| Crystal | Space group | Case | Theory | Remark | Midgap formation energy [eV] |
|---|---|---|---|---|---|
| CsCdP$_3$O$_9$ | No. 62 | $\mathrm{V_{Cd}}$ center, Δμ at the growth limit of lowest defect ΔH$_f$ | r2SCAN with HSE06 band edges | further charges may be stable | 1.47 |
| bixbyite dysprosium(III) oxide | - | $\mathrm{S_{O}}$ center, Δμ at the growth limit of lowest defect ΔH$_f$ | r2SCAN with HSE06 band edges | further charges may be stable | 2.25 |
| Sr$_3$BN$_3$ | No. 123 | $\mathrm{Be_{B}}$ center, Δμ at the growth limit of lowest defect ΔH$_f$ | r2SCAN with HSE06 band edges | - | 0.02 |
| Sr$_2$CaP$_2$ | No. 72 | $\mathrm{La_{Ca}}$ center, Δμ at the growth limit of lowest defect ΔH$_f$ | r2SCAN+rVV10 with HSE06 band edges | further charges may be stable | 0.85 |